DFT results

Crystal & Theory & O-H bond length in the transition state (breaking bond) [Å] & H–I distance in the transition state, forming bond [Å] & ν‡ (magnitude of the imaginary frequency, fixed slab) [1/cm] & Bader charge on the adsorbate in the transition state (net) [e] & Zero-point energy correction to the forward activation energy [eV] \\
\hline
reaction CH$_{3}$CH$_{2}$OH* + I* → CH$_{3}$CH$_{2}$O* + HI* on the Mo(110) surface & rev-vdW-DF2 & 1.96 & 1.72 & 334 & -0.68 & -0.19 \\